First-principles data

r2SCAN predicts that a neutral barium vacancy (next to 4 Au and 8 Zn) in orthorhombic Zn3AuBa2 (Fmmm) (36-atom cell, from the pure elements) has a ΔEf of 2.81 eV.
r²SCAN+D3(BJ) gives Pd substituting for Si in SiS2 (P21/c) (1 in 12) a substitution energy of 3.45 eV.
HSEsol predicts that a chlorine dopant on a sulfur site in rhombohedral InSc2S (R-3m) (1 in 7) has an average DOS within approximately ±0.4 eV of the Fermi level of 0.373 states/eV per atom.
r2SCAN predicts that hexagonal GaTi4C2As (P-6m2) has a lattice constant a of 3.133 Å, a unit cell dimension c of 12.67 Å, a ρ of 5.553 g/cm^3, an average nearest-neighbor distance ⟨dNN⟩ of 2.280 Å and a shortest interatomic distance of 2.127 Å.
r2SCAN predicts that tetragonal SnHg2SiAs4 (100) (I-4) (9.0 Å film) has an electron affinity χ of 4.29 eV.
r²SCAN+SOC predicts that a lead dopant on an aluminum site in tetragonal AlPd3 (I4/mcm) (1 in 8) has an average DOS within approximately ±0.4 eV of the Fermi level of 0.510 states/eV per atom.
r²SCAN+SOC predicts that trigonal AlLaSi2 (11-20) (P-3m1) (10.4 Å film) has a vacuum work function of 3.57 eV.
r2SCAN gives tetragonal Al2Ga3N2P3 (100) (I-4m2) (7.2 Å film) (remark: doubtful: the cells may differ in a second way, such as a distortion that only some of them made, so their differences needn't come from the stated change) a surface energy of 0.88 J/m2.
r2SCAN gives a neutral lead antisite on the sulfur site (site 2 of 3) in trigonal CdPb5S6 (P-3m1) (36-atom cell) an average outward displacement of the defect's nearest neighbors of 0.133 Å and a displacement d_max of the most displaced host atom of 0.134 Å.
r²SCAN+SOC predicts that hexagonal Pt2YGe (P63/mmc) has an average DOS within approximately ±0.2 eV of the Fermi level of 0.398 states/eV per atom.
HISS predicts that trigonal Zn3S2Te (11-20) (P3m1) (5.9 Å film) has a calculated Eg of 3.25 eV.
LDA gives triclinic Al2MoNbTi (P-1) an average DOS within approximately ±0.4 eV of the Fermi level of 0.746 states/eV per atom.
TM gives orthorhombic CuAgSrGe2 (F222) an average DOS within approximately ±0.4 eV of the Fermi level of 0.338 states/eV per atom.
HSE06 gives a (001) film of GeTe2 (about 12 Å thick) a calculated smallest direct gap of 0.799 eV.
HSE12 gives tetragonal InSb2O4Cl (P4/mmm) a calculated Eg of 2.18 eV.
r2SCAN predicts that monoclinic GaInPSb (010) (Cm) (4.2 Å film) has a VBM depth below vacuum of 5.33 eV.